| compound | theory | remark | result |
|---|---|---|---|
| Fm-3m PbTe (100) on an Ia-3 Lu2O3 (100) substrate | r2SCAN+rVV10 | - | work of separation 1.05 J/m²; shortest distance across 2.19 Å; interface dipole 1.66 eV |
| P4/nmm LaOBr (001) on a P63/mmc AgAlO2 (10-10) substrate | r2SCAN+rVV10 | - | work of separation 0.273 J/m²; shortest distance across 3.03 Å; interface dipole -0.120 eV |
| Fd-3m ZrW2(110) on Fm-3m PbSe(110) | r2SCAN+rVV10 | this method failed a lab check: work of separation | work of separation 2.52 J/m² |
| Pm-3m BaSnO3 (110) on a Cmc21 BaZnF4 (010) substrate | r2SCAN+rVV10 | - | work of separation 0.962 J/m²; shortest distance across 2.55 Å; interface dipole 0.637 eV |